Relaxed structures from a DFT study of interstitial Au in GaAs (F-43m)

They can include metastable forms and reference structures, such as a clean host or a free molecule. Learned potentials proposed many of the starting structures, and made any amorphous part.

A periodic cell (As128AuGa128, charge +1), relaxed in r2SCAN:
257
Lattice="-11.3357 11.3357 11.3357 11.3357 -11.3357 11.3357 11.3357 11.3357 -11.3357" pbc="T T T"
Ga 11.304 8.476 -8.469
Ga 8.494 11.323 -8.439
As 7.087 7.085 -7.082
As 12.755 7.077 -7.076
As 9.922 9.91 -7.051
As 7.07 12.751 -7.055
Ga 5.67 5.667 -5.664
Ga 11.334 5.663 -5.661
Ga 8.496 8.489 -5.647
Ga 5.656 11.328 -5.646
As 7.098 4.257 -4.253
As 12.751 4.251 -4.246
As 4.251 7.081 -4.247
As 9.925 7.082 -4.241
As 7.082 9.914 -4.24
As 4.249 12.754 -4.238
Ga 16.969 2.897 -2.895
Ga 5.69 2.839 -2.836
Ga 11.337 2.833 -2.829
Ga 2.833 5.664 -2.833
Ga 8.51 5.667 -2.826
Ga 14.163 5.675 -2.834
Ga 5.666 8.497 -2.825
Ga 11.339 8.504 -2.829
Ga 2.834 11.336 -2.826
Ga 8.502 11.329 -2.826
Ga 5.679 14.165 -2.83
Ga 2.857 16.988 -2.836
As 7.097 1.42 -1.416
As 12.753 1.416 -1.411
As 1.511 1.465 -1.409
As 4.294 4.282 -1.425
As 9.925 4.251 -1.411
As 15.578 4.259 -1.412
As 1.426 7.092 -1.42
As 7.101 7.094 -1.414
As 12.755 7.089 -1.412
As 4.255 9.921 -1.413
As 9.925 9.919 -1.413
As 1.418 12.753 -1.413
As 7.092 12.75 -1.412
As 4.265 15.58 -1.413
As 1.447 18.401 -1.408
Ga 5.692 0.004 0.008
Ga 11.34 -0.001 0.01
Ga 16.976 -0.01 0.009
Ga 8.512 2.833 0.004
Ga 14.166 2.832 0.004
Ga 2.915 2.881 0.01
Ga 0.009 5.694 0.004
Ga 5.696 5.686 0.007
Ga 11.34 5.669 0.003
Ga 2.84 8.507 0.002
Ga 8.513 8.506 0.005
Ga 5.671 11.337 0.003
Ga 2.838 14.169 -0.002
Ga 0.002 16.997 0.002
Ga 0.343 0.186 0.286
As 7.099 -1.416 1.423
As 12.752 -1.422 1.427
As 18.438 -1.409 1.41
As 4.277 1.42 1.43
As 9.925 1.416 1.422
As 15.575 1.412 1.427
As 7.094 4.248 1.417
As 1.473 4.302 1.404
As 12.757 4.253 1.421
As -1.416 7.091 1.421
As 4.271 7.101 1.415
As 9.925 7.085 1.421
As 1.405 9.917 1.404
As 7.095 9.925 1.417
As -1.414 12.754 1.419
As 4.251 12.754 1.415
As 1.422 15.586 1.417
As 1.498 -1.492 1.503
As 18.383 4.269 1.454
As -1.394 1.562 1.651
Ga 5.684 -2.832 2.836
Ga 11.337 -2.84 2.844
Ga 17.011 -2.83 2.837
Ga 8.513 0 2.841
Ga 14.163 -0.007 2.846
Ga 5.688 2.839 2.849
Ga 11.343 2.83 2.834
Ga -2.824 5.68 2.843
Ga 8.51 5.662 2.83
Ga 14.173 5.669 2.838
Ga 0.002 8.507 2.839
Ga 5.681 8.512 2.833
Ga 11.343 8.499 2.837
Ga -2.828 11.338 2.836
Ga 2.812 11.34 2.81
Ga 8.507 11.339 2.834
Ga 0 14.172 2.833
Ga 5.667 14.173 2.829
Ga -2.838 16.996 2.84
Ga 2.835 17 2.835
Ga 2.891 0.007 2.879
Ga 16.984 2.817 2.857
Ga 0.14 2.988 2.946
Ga 2.87 5.703 2.851
As 9.924 4.242 4.245
As 7.088 7.074 4.241
As 4.214 9.914 4.212
As 1.414 12.754 4.246
As 7.08 12.754 4.244
As 12.754 -4.258 4.262
As 7.095 -4.248 4.251
As 4.283 -1.425 4.28
As 9.926 -1.417 4.258
As 15.589 -1.42 4.255
As 1.451 1.419 4.283
As 7.097 1.415 4.26
As 12.754 1.417 4.258
As -1.414 4.291 4.297
As 4.262 4.253 4.258
As 15.584 4.252 4.262
As -4.246 7.089 4.257
As 1.417 7.091 4.257
As 12.759 7.085 4.257
As -1.413 9.921 4.254
As 9.92 9.915 4.25
As -4.243 12.752 4.255
As -1.414 15.586 4.252
As 4.252 15.587 4.252
Ga 5.607 11.344 5.604
Ga 5.666 -5.655 5.657
Ga 11.338 -5.676 5.677
Ga 2.835 -2.835 5.674
Ga 8.508 -2.831 5.672
Ga 14.172 -2.837 5.672
Ga 0.007 0.005 5.687
Ga 5.69 0.003 5.687
Ga 11.339 0.001 5.675
Ga -2.828 2.83 5.683
Ga 2.862 2.842 5.697
Ga 8.512 2.833 5.672
Ga 14.17 2.831 5.677
Ga -5.659 5.665 5.671
Ga 0.009 5.698 5.705
Ga 5.676 5.668 5.674
Ga 11.34 5.652 5.657
Ga -2.826 8.506 5.672
Ga 2.829 8.507 5.669
Ga 8.508 8.482 5.652
Ga -5.655 11.335 5.669
Ga 0.003 11.339 5.67
Ga -2.827 14.169 5.67
Ga 2.823 14.176 5.662
As 6.962 9.86 6.977
As 7.102 -7.064 7.066
As 4.253 -4.251 7.088
As 9.928 -4.247 7.086
As 1.426 -1.415 7.092
As 7.097 -1.42 7.097
As 12.76 -1.415 7.087
As -1.415 1.414 7.096
As 4.269 1.415 7.102
As 9.924 1.418 7.091
As 1.416 4.247 7.094
As 7.092 4.248 7.086
As 12.756 4.25 7.089
As -4.243 4.253 7.091
As -7.073 7.083 7.087
As -1.414 7.103 7.107
As 4.231 7.069 7.08
As 9.933 7.07 7.075
As -4.242 9.92 7.088
As 1.419 9.924 7.088
As 9.907 12.74 7.071
As -7.066 12.76 7.084
As -1.412 12.754 7.088
As 4.238 12.753 7.074
Ga 8.372 11.276 8.305
Ga 11.454 8.453 8.427
Ga 11.318 -8.523 8.526
Ga 8.504 -5.649 8.5
Ga 5.668 -2.831 8.505
Ga 11.342 -2.828 8.501
Ga 2.842 0.001 8.511
Ga 8.508 0.003 8.508
Ga 0.002 2.831 8.512
Ga 5.68 2.836 8.513
Ga 11.34 2.834 8.507
Ga -2.825 5.667 8.51
Ga 2.826 5.659 8.511
Ga 8.506 5.661 8.504
Ga -5.648 8.494 8.5
Ga 0.008 8.513 8.517
Ga 5.632 8.473 8.507
Ga -8.453 11.331 8.505
Ga -2.824 11.336 8.505
Ga 2.83 11.338 8.508
As 9.71 9.64 9.641
As 9.923 -7.065 9.925
As 7.086 -4.248 9.923
As 4.256 -1.417 9.926
As 9.921 -1.417 9.917
As 1.414 1.408 9.923
As 7.092 1.417 9.926
As -1.412 4.249 9.926
As 4.231 4.227 9.92
As 9.92 4.249 9.923
As 7.026 7.022 9.914
As -4.241 7.083 9.925
As 1.417 7.082 9.926
As -7.054 9.916 9.925
As -1.412 9.924 9.928
As 4.237 9.909 9.923
As 7.009 12.757 9.883
Au 9.425 11.795 10.75
Ga 5.657 -5.653 11.334
Ga 2.835 -2.83 11.34
Ga 8.505 -2.828 11.335
Ga 0.001 -0.004 11.341
Ga 5.673 0.002 11.34
Ga 11.33 0.003 11.332
Ga -2.827 2.83 11.34
Ga 2.825 2.819 11.342
Ga 8.502 2.835 11.344
Ga 5.629 5.628 11.346
Ga -5.654 5.661 11.337
Ga 0.003 5.665 11.342
Ga 8.435 8.418 11.326
Ga -8.454 8.479 11.321
Ga -2.824 8.501 11.34
Ga 2.828 8.493 11.348
Ga 8.469 -8.41 11.355
As 9.912 7.076 12.75
As 4.25 -4.244 12.759
As 1.419 -1.417 12.758
As 7.093 -1.414 12.753
As -1.409 1.418 12.757
As 4.254 1.414 12.757
As -4.243 4.248 12.755
As 7.079 4.245 12.76
As 1.424 4.252 12.756
As -7.066 7.075 12.763
As -1.411 7.084 12.757
As 4.253 7.084 12.762
Ga 5.679 -2.831 14.167
Ga 2.84 -0.003 14.17
Ga 0.008 2.836 14.169
Ga 5.667 2.828 14.179
Ga -2.829 5.668 14.169
Ga 2.836 5.668 14.18
As 4.267 -1.414 15.582
As 1.425 1.418 15.585
As 4.251 4.248 15.595
As -1.41 4.253 15.583
Ga 2.86 -2.837 16.992
Ga 0.003 0.001 16.988
Ga -2.831 2.837 16.986
Ga 2.835 2.83 17.01
As 1.459 -1.39 18.398
As 1.408 4.23 18.438

A periodic cell (As128AuGa128, charge +1), relaxed in HSE06:
257
Lattice="-11.3671 11.3671 11.3671 11.3671 -11.3671 11.3671 11.3671 11.3671 -11.3671" pbc="T T T"
Ga 11.369 8.523 -8.515
Ga 8.533 11.359 -8.52
As 7.103 7.106 -7.101
As 12.791 7.101 -7.102
As 9.95 9.942 -7.099
As 7.116 12.776 -7.1
Ga 5.684 5.686 -5.68
Ga 11.368 5.686 -5.681
Ga 8.525 8.524 -5.681
Ga 14.206 8.524 -5.681
Ga 5.687 11.36 -5.684
As 7.115 4.272 -4.263
As 12.787 4.265 -4.263
As 9.948 7.106 -4.262
As 7.104 9.944 -4.262
As 12.786 9.944 -4.262
As 4.269 12.776 -4.256
Ga 17.043 2.849 -2.847
Ga 5.7 2.861 -2.836
Ga 8.532 5.689 -2.839
Ga 14.207 5.685 -2.845
Ga 5.681 8.525 -2.845
Ga 11.362 8.53 -2.843
Ga 2.847 11.357 -2.836
Ga 8.519 11.373 -2.846
Ga 5.678 14.215 -2.842
As 1.423 1.442 -1.401
As 7.108 1.423 -1.42
As 18.458 1.434 -1.418
As 4.26 4.267 -1.423
As 9.95 4.261 -1.422
As 15.627 4.265 -1.425
As 7.1 7.105 -1.427
As 12.786 7.107 -1.426
As 4.267 9.942 -1.416
As 9.939 9.953 -1.428
As 1.427 12.776 -1.414
As 7.099 12.793 -1.422
As 4.244 15.648 -1.439
As 1.415 18.478 -1.387
Ga 0.01 0.024 0.029
Ga 5.709 0.008 0.026
Ga 8.529 2.844 -0.002
Ga 14.214 2.825 -0.019
Ga 2.847 2.861 0.017
Ga 0.003 5.686 0.001
Ga 5.676 5.689 -0.007
Ga 11.369 5.686 -0.008
Ga 2.838 8.525 -0.002
Ga 8.512 8.534 -0.016
Ga 14.207 8.523 -0.009
Ga -0.001 11.36 0.004
Ga 5.684 11.371 0.001
Ga 2.841 14.215 -0.006
Ga 8.521 14.208 0.001
Ga 0.001 17.044 0.032
Ga 5.678 17.051 -0.006
As 1.419 -1.418 1.432
As 7.116 -1.425 1.433
As 18.459 -1.418 1.435
As -1.424 1.433 1.435
As 4.263 1.423 1.425
As 9.943 1.407 1.409
As 15.63 1.417 1.419
As 12.79 4.243 1.401
As 1.421 4.272 1.432
As 7.091 4.26 1.408
As -1.418 7.106 1.419
As 4.256 7.105 1.417
As 9.933 7.108 1.397
As 1.421 9.944 1.421
As 7.106 9.949 1.423
As -1.416 12.776 1.433
As 4.261 12.793 1.416
As 9.943 12.787 1.423
As 1.427 15.623 1.433
As 7.099 15.631 1.416
As -1.425 18.473 1.432
Ga 5.687 -2.841 2.849
Ga 2.844 0.005 2.849
Ga 8.533 -0.005 2.85
Ga 14.211 -0.007 2.837
Ga 5.681 2.844 2.845
Ga 11.377 2.813 2.817
Ga 17.076 2.816 2.834
Ga 14.322 5.571 2.779
Ga -2.834 5.681 2.837
Ga 2.844 5.689 2.848
Ga 8.491 5.708 2.808
Ga 0.002 8.524 2.842
Ga 5.667 8.534 2.829
Ga 11.359 8.533 2.795
Ga -2.837 11.359 2.85
Ga 2.837 11.373 2.836
Ga 8.532 11.36 2.849
Ga -0.001 14.206 2.849
Ga 5.684 14.208 2.838
Ga -2.847 17.048 2.849
Ga 17.042 -2.844 2.852
Ga 0.002 2.85 2.852
Ga 2.847 17.046 2.852
As 12.842 7.049 4.087
As 9.872 4.205 4.189
As 7.104 -4.263 4.265
As 12.786 -4.263 4.265
As 4.258 -1.425 4.263
As 9.95 -1.426 4.267
As 15.625 -1.421 4.267
As 1.42 1.423 4.266
As 7.092 1.407 4.26
As 12.787 1.41 4.26
As 15.671 4.221 4.286
As -1.421 4.267 4.267
As 4.261 4.261 4.267
As -4.252 7.106 4.26
As 1.421 7.106 4.265
As 7.08 7.108 4.25
As -1.416 9.942 4.267
As 9.963 9.929 4.28
As 4.255 9.953 4.256
As -4.249 12.8 4.26
As 1.421 12.788 4.265
As 7.106 12.787 4.26
As -1.417 15.634 4.263
As 4.267 15.625 4.267
Ga 11.298 5.506 5.615
Ga 5.681 -5.68 5.684
Ga 8.525 -2.844 5.685
Ga 14.206 -2.844 5.685
Ga 0.001 0 5.686
Ga 5.675 -0.01 5.686
Ga 11.369 -0.01 5.686
Ga -2.835 2.839 5.683
Ga 2.839 2.841 5.687
Ga 8.5 2.813 5.693
Ga 14.215 2.81 5.685
Ga -5.652 5.677 5.685
Ga 0.002 5.686 5.685
Ga 5.675 5.686 5.686
Ga -2.832 8.523 5.686
Ga 2.84 8.53 5.679
Ga 8.478 8.533 5.676
Ga -5.655 11.392 5.694
Ga 0.002 11.367 5.685
Ga 5.667 11.38 5.675
Ga -2.832 14.217 5.686
Ga 2.838 14.211 5.684
Au 12.073 7.82 6.39
As 7.1 -7.098 7.105
As 12.786 -7.099 7.102
As 4.261 -4.262 7.104
As 9.948 -4.263 7.103
As 15.628 -4.262 7.104
As 7.102 -1.424 7.104
As 12.791 -1.423 7.108
As -1.419 1.421 7.105
As 4.253 1.41 7.104
As 9.943 1.41 7.104
As 7.084 4.243 7.107
As 12.782 4.229 7.099
As -4.251 4.256 7.111
As 1.42 4.264 7.104
As -7.071 7.111 7.099
As -1.419 7.101 7.108
As 4.257 7.107 7.103
As -4.252 9.95 7.104
As 1.421 9.944 7.103
As 7.08 9.959 7.101
As -7.085 12.809 7.107
As -1.418 12.79 7.104
As 4.256 12.792 7.105
As 9.77 7.049 7.159
Ga 11.369 -8.517 8.523
Ga 8.532 -5.686 8.52
Ga 14.207 -5.68 8.524
Ga 5.684 -2.845 8.523
Ga 11.368 -2.844 8.523
Ga 2.836 -0.006 8.528
Ga 8.52 -0.007 8.528
Ga 0 2.844 8.522
Ga 5.664 2.825 8.531
Ga 11.368 2.81 8.532
Ga -2.832 5.678 8.531
Ga 2.838 5.685 8.524
Ga 14.185 5.707 8.502
Ga -5.652 8.524 8.532
Ga 0.002 8.524 8.523
Ga 5.674 8.523 8.524
Ga -2.835 11.372 8.528
Ga 2.843 11.361 8.52
Ga 8.491 11.401 8.501
Ga 0.003 14.208 8.523
Ga 8.462 5.571 8.639
Ga -8.412 11.43 8.639
Ga 11.299 8.594 8.703
As 9.95 -7.103 9.948
As 7.115 -4.262 9.937
As 12.787 -4.262 9.945
As 4.264 -1.425 9.945
As 9.95 -1.421 9.942
As 1.421 1.425 9.94
As 7.102 1.417 9.947
As 4.258 4.265 9.944
As 1.42 7.106 9.945
As -1.421 9.942 9.942
As 4.261 9.942 9.948
As 1.42 12.778 9.937
As 9.969 4.221 9.988
As -1.417 4.258 9.951
As -4.251 7.098 9.953
As 7.083 7.102 9.966
As -7.063 9.923 9.988
As 9.872 10.02 10.003
Ga 5.7 -5.689 11.348
Ga 8.529 -8.523 11.365
Ga 8.535 -2.844 11.359
Ga -0.009 0.013 11.352
Ga 5.682 -0.003 11.365
Ga 2.836 2.849 11.36
Ga 8.517 2.816 11.393
Ga 0 5.687 11.365
Ga 5.664 5.679 11.384
Ga -8.519 8.524 11.399
Ga -2.835 8.526 11.371
Ga 2.839 8.522 11.368
Ga 8.5 8.516 11.396
Ga 0.002 11.357 11.359
Ga 5.681 11.364 11.366
As 7.108 -7.105 12.786
As 4.282 -4.265 12.767
As 1.417 -1.408 12.764
As 7.118 -1.418 12.776
As 4.265 1.434 12.775
As 1.421 4.269 12.784
As 7.102 4.262 12.792
As -7.098 7.098 12.8
As -1.419 7.104 12.788
As 4.253 7.105 12.799
As 1.42 9.943 12.787
Ga 5.712 -2.852 14.184
Ga 2.817 0.034 14.175
Ga 5.681 2.844 14.213
Ga -0.009 2.858 14.197
Ga -2.848 5.688 14.203
Ga 2.836 5.682 14.216
Ga 0.001 8.523 14.209
As 4.319 -1.347 15.556
As 1.417 1.445 15.617
As -1.428 4.27 15.623
As 4.264 4.264 15.634
Ga 3.019 -2.773 16.983
Ga -0.008 0.047 17.043
Ga -2.855 2.858 17.043
Ga -0.005 5.685 17.046
Ga 2.839 2.851 17.053
As 1.476 -1.245 18.527
As -1.434 1.445 18.468

A periodic cell (As128AuGa128, charge +1), relaxed in DD-r2SCAN (8.6% exact exchange):
257
Lattice="-11.3151 11.3151 11.3151 11.3151 -11.3151 11.3151 11.3151 11.3151 -11.3151" pbc="T T T"
Ga 11.316 8.485 -8.477
Ga 8.494 11.307 -8.482
As 7.07 7.073 -7.069
As 12.732 7.069 -7.07
As 9.904 9.897 -7.067
As 7.084 12.717 -7.068
Ga 5.658 5.66 -5.654
Ga 11.315 5.66 -5.656
Ga 8.486 8.485 -5.655
Ga 14.141 8.486 -5.656
Ga 5.66 11.308 -5.658
As 12.728 4.245 -4.244
As 7.082 4.253 -4.244
As 9.902 7.074 -4.243
As 7.071 9.899 -4.243
As 12.727 9.899 -4.243
As 4.25 12.718 -4.237
Ga 5.674 2.849 -2.824
Ga 16.965 2.836 -2.835
Ga 8.492 5.663 -2.827
Ga 14.142 5.659 -2.833
Ga 5.654 8.486 -2.832
Ga 11.31 8.491 -2.831
Ga 2.833 11.306 -2.824
Ga 8.48 11.321 -2.834
Ga 5.652 14.149 -2.829
As 1.416 1.436 -1.394
As 7.075 1.417 -1.413
As 18.374 1.427 -1.412
As 4.24 4.248 -1.417
As 9.904 4.242 -1.416
As 15.555 4.246 -1.419
As 7.067 7.072 -1.421
As 12.727 7.074 -1.42
As 4.247 9.897 -1.41
As 9.893 9.908 -1.422
As 1.42 12.718 -1.407
As 7.066 12.735 -1.416
As 4.226 15.575 -1.431
As 1.409 18.392 -1.38
Ga 0.009 0.024 0.028
Ga 5.682 0.008 0.025
Ga 2.833 2.849 0.017
Ga 8.489 2.831 -0.002
Ga 14.148 2.812 -0.02
Ga 0.003 5.66 0.001
Ga 5.65 5.663 -0.007
Ga 11.317 5.66 -0.009
Ga 2.825 8.486 -0.003
Ga 8.473 8.495 -0.017
Ga 14.141 8.484 -0.009
Ga -0.001 11.308 0.003
Ga 5.658 11.319 0.001
Ga 2.828 14.149 -0.005
Ga 8.482 14.143 0.001
Ga 0 16.966 0.032
Ga 5.652 16.973 -0.005
As 1.413 -1.411 1.424
As 7.084 -1.419 1.427
As 18.375 -1.412 1.428
As -1.417 1.426 1.428
As 4.244 1.417 1.418
As 9.898 1.401 1.403
As 15.559 1.411 1.412
As 7.059 4.241 1.402
As 12.732 4.223 1.393
As 1.413 4.253 1.425
As -1.412 7.073 1.413
As 4.236 7.072 1.41
As 9.886 7.075 1.389
As 1.414 9.899 1.414
As 7.073 9.903 1.416
As -1.411 12.717 1.427
As 4.241 12.735 1.409
As 9.898 12.728 1.416
As 1.42 15.551 1.426
As 7.066 15.56 1.409
As -1.418 18.388 1.424
Ga 5.66 -2.828 2.836
Ga 11.316 -2.831 2.829
Ga 16.964 -2.831 2.838
Ga 2.83 0.006 2.836
Ga 8.494 -0.005 2.837
Ga 14.145 -0.007 2.823
Ga 0.001 2.837 2.838
Ga 5.655 2.831 2.832
Ga 11.324 2.801 2.805
Ga 16.997 2.804 2.821
Ga 14.257 5.544 2.764
Ga -2.822 5.656 2.823
Ga 2.83 5.663 2.835
Ga 8.453 5.681 2.796
Ga 0.002 8.485 2.829
Ga 5.64 8.495 2.816
Ga 11.306 8.495 2.779
Ga -2.825 11.307 2.837
Ga 2.823 11.321 2.823
Ga 8.493 11.308 2.836
Ga -0.001 14.141 2.836
Ga 5.658 14.143 2.825
Ga -2.835 16.971 2.836
Ga 2.833 16.968 2.838
As 12.784 7.016 4.061
As 7.071 -4.243 4.245
As 12.727 -4.243 4.245
As 4.238 -1.418 4.243
As 9.904 -1.419 4.247
As 15.553 -1.414 4.247
As 1.413 1.416 4.246
As 7.06 1.401 4.241
As 12.728 1.405 4.24
As -1.415 4.248 4.247
As 4.241 4.242 4.247
As 9.829 4.189 4.172
As -4.234 7.073 4.24
As 1.414 7.074 4.245
As 7.046 7.076 4.229
As -1.41 9.897 4.247
As 4.235 9.908 4.236
As -4.23 12.741 4.241
As 1.414 12.73 4.245
As 7.073 12.728 4.241
As -1.411 15.563 4.243
As 4.247 15.554 4.247
As 15.599 4.202 4.266
As 9.917 9.884 4.26
Ga 11.249 5.483 5.592
Ga 8.436 8.495 5.649
Ga 5.641 11.328 5.649
Ga 5.654 -5.654 5.658
Ga 8.486 -2.831 5.659
Ga 14.141 -2.83 5.658
Ga 0.001 0 5.66
Ga 5.649 -0.009 5.659
Ga 11.316 -0.009 5.659
Ga -2.822 2.826 5.657
Ga 2.826 2.828 5.661
Ga 8.462 2.801 5.667
Ga 14.15 2.797 5.658
Ga -5.626 5.651 5.658
Ga 0.001 5.66 5.658
Ga 5.648 5.66 5.66
Ga -2.82 8.485 5.659
Ga 2.826 8.491 5.653
Ga -5.63 11.339 5.667
Ga 0.002 11.315 5.659
Ga 2.825 14.147 5.658
Ga -2.82 14.152 5.659
Au 12.017 7.785 6.36
As 7.067 -7.065 7.072
As 12.727 -7.066 7.07
As 4.241 -4.242 7.071
As 9.902 -4.243 7.07
As 15.556 -4.242 7.071
As 7.07 -1.417 7.071
As 12.732 -1.416 7.075
As -1.413 1.414 7.072
As 4.233 1.404 7.071
As 9.897 1.405 7.071
As -4.232 4.236 7.078
As 1.413 4.245 7.071
As 7.05 4.223 7.075
As 12.724 4.209 7.067
As 9.718 7.016 7.127
As -7.038 7.077 7.067
As -1.413 7.069 7.075
As 4.237 7.074 7.07
As -4.234 9.904 7.071
As 1.414 9.899 7.07
As 7.046 9.915 7.068
As -1.412 12.731 7.071
As 4.236 12.734 7.072
As -7.052 12.751 7.075
Ga 11.317 -8.477 8.484
Ga 8.492 -5.659 8.481
Ga 14.142 -5.653 8.485
Ga 5.658 -2.832 8.484
Ga 11.315 -2.83 8.484
Ga 2.823 -0.006 8.488
Ga 8.48 -0.007 8.488
Ga 0 2.832 8.483
Ga 5.637 2.812 8.491
Ga 11.315 2.797 8.493
Ga -2.82 5.652 8.491
Ga 2.824 5.659 8.485
Ga 14.122 5.679 8.465
Ga -5.626 8.486 8.493
Ga 0.001 8.486 8.484
Ga 5.648 8.484 8.484
Ga -2.822 11.321 8.488
Ga 2.83 11.309 8.481
Ga 8.453 11.348 8.462
Ga 0.003 14.143 8.484
Ga 8.421 5.544 8.6
Ga -8.373 11.38 8.6
Ga 11.249 8.552 8.661
As 9.904 -7.07 9.902
As 7.082 -4.243 9.891
As 12.728 -4.242 9.899
As 4.244 -1.418 9.899
As 9.904 -1.414 9.896
As 1.414 1.419 9.894
As 7.069 1.411 9.902
As -1.411 4.239 9.905
As 4.238 4.246 9.898
As 9.923 4.202 9.942
As -4.232 7.066 9.908
As 1.413 7.073 9.899
As 7.05 7.069 9.921
As -7.031 9.878 9.942
As -1.415 9.897 9.896
As 4.241 9.897 9.902
As 1.413 12.719 9.891
As 9.829 9.972 9.955
Ga 8.489 -8.484 11.313
Ga 5.674 -5.663 11.295
Ga 8.495 -2.831 11.307
Ga -0.009 0.013 11.299
Ga 5.655 -0.003 11.313
Ga 2.822 2.836 11.308
Ga 8.478 2.804 11.34
Ga 0 5.661 11.312
Ga 5.637 5.653 11.332
Ga -8.48 8.486 11.347
Ga -2.822 8.487 11.318
Ga 2.826 8.483 11.316
Ga 8.462 8.477 11.343
Ga 0.001 11.306 11.307
Ga 5.655 11.312 11.313
As 7.075 -7.073 12.727
As 4.263 -4.246 12.708
As 1.41 -1.401 12.704
As 7.085 -1.412 12.718
As 4.245 1.427 12.717
As 7.069 4.242 12.733
As 1.414 4.25 12.725
As -7.065 7.066 12.741
As -1.413 7.072 12.729
As 4.233 7.072 12.74
As 1.413 9.898 12.728
Ga 5.685 -2.838 14.12
Ga 2.804 0.033 14.111
Ga -0.009 2.845 14.131
Ga 5.655 2.831 14.147
Ga -2.835 5.663 14.138
Ga 2.823 5.656 14.15
As 4.297 -1.343 15.487
As 1.41 1.44 15.544
As 4.244 4.245 15.562
As -1.422 4.251 15.551
Ga 3.003 -2.763 16.907
Ga -0.009 0.05 16.964
Ga -2.842 2.845 16.964
Ga 2.826 2.838 16.975
Ga -0.005 5.66 16.968
As 1.47 -1.232 18.443
As -1.429 1.44 18.384
